compound, case, theory, "nearest-neighbour Li–Se distance, charge state -1 [angstrom]", off-center displacement of Li (charge state -1) [angstrom]
B1 lead(II) selenide, Li_Pb, HSE06, 2.94, 0.05